DFT results

## IrCuAl4 (space group No. 97)
GGA-PBEsol results
average DOS within approximately ±0.2 eV of the Fermi level: 0.364 states/eV per atom
unscreened plasma energy averaged over polarisation directions: 5.684 eV
Drude plasma frequency for light polarized in the basal plane: 6.047 eV
c-axis unscreened plasma energy: 4.876 eV
⟨ρλ⟩ (orientational average): 11.50 10⁻¹⁶ Ω m²
ρ_0λ within the basal plane: 10.14 10⁻¹⁶ Ω m²